| Crystal | Symmetry | Method | Result |
|---|---|---|---|
| Sc2Te3 | Fddd | r2SCAN+rVV10 | average self-force constant of Sc 95 N/m; average self-force constant of Te 92 N/m |
| NiAuF (nickel gold fluoride) | Pmn2_1, #31 | r2SCAN | average self-force constant of Ni 148 N/m; average self-force constant of Au 115 N/m; average self-force constant of F 105 N/m |
| PbICl | Pnma, #62 | r2SCAN+rVV10 | average self-force constant of Pb 36 N/m; average self-force constant of I 43 N/m; average self-force constant of Cl 53 N/m |
| Sr2CuO2I2 | I4/mmm, #139 | r2SCAN+rVV10 | average self-force constant of Sr 107 N/m; average self-force constant of Cu 159 N/m; average self-force constant of O 116 N/m; average self-force constant of I 57 N/m |
| SrBr2·H2O | Pnma | r2SCAN | average self-force constant of Sr 67 N/m; average self-force constant of O 582 N/m; average self-force constant of H 280 N/m; average self-force constant of Br 43 N/m |
| SrCo2F6 | P-31m | r2SCAN+U | average self-force constant of Sr 124 N/m; average self-force constant of Co 214 N/m; average self-force constant of F 99 N/m |
| MgPd3O6 (magnesium palladium oxide) | Cmmm, #65 | r2SCAN | average self-force constant of Mg 91 N/m; average self-force constant of Pd 511 N/m; average self-force constant of O 258 N/m |
| PaS2I | Pmmn, #59 | r2SCAN+rVV10 | average self-force constant of Pa 224 N/m; average self-force constant of S 115 N/m; average self-force constant of I 62 N/m |
| MnTi(SO4)3 | R3c, #161 | r2SCAN+U | average self-force constant of Mn 142 N/m; average self-force constant of Ti 370 N/m; average self-force constant of S 1220 N/m; average self-force constant of O 372 N/m |
| K3BAs2 | C2/c | r2SCAN+rVV10 | average self-force constant of K 27 N/m; average self-force constant of B 252 N/m; average self-force constant of As 144 N/m |
| Fe2VSn intermetallic | Fm-3m, #225 | r2SCAN | average self-force constant of Fe 145 N/m; average self-force constant of V 125 N/m; average self-force constant of Sn 213 N/m |
| SrVO(PO4) | C2/c, #15 | r2SCAN+U | average self-force constant of Sr 129 N/m; average self-force constant of V 302 N/m; average self-force constant of P 969 N/m; average self-force constant of O 295 N/m |